YGeNO2 in Imma / r²SCAN / theoretical smallest direct gap 2.062 eV
Zn2GeO4 in Imma, on the lattice of Zn2ZrO4 / LDA / theoretical smallest direct gap 0.816 eV [experiment: unstrained Zn2GeO4 (R-3): band gap = 4.9 eV (300 K)]
trigonal ZnMgSe2 in P3m1, pressure: 4.5 GPa / PBE0 / theoretical smallest direct gap 3.646 eV
orthorhombic SiGeO4 in Pnc2 / DD-PBE0 / theoretical smallest direct gap 6.464 eV
orthorhombic ZnCsI3 in Cmc21, pressure: 3 GPa / r2SCAN+D3(BJ)-ATM / theoretical smallest direct gap 3.347 eV
rhombohedral Ga4Ca2SO7 in R3m / evGW0@r2SCAN / theoretical smallest direct gap 4.148 eV
orthorhombic Al4GaN5 in Imm2, uniaxial strain ∥ [100]: +0.5% / r2SCANh / theoretical smallest direct gap 4.484 eV
rhombohedral Na2B2ZrO6 in R-3m / B3PW91 / theoretical smallest direct gap 5.450 eV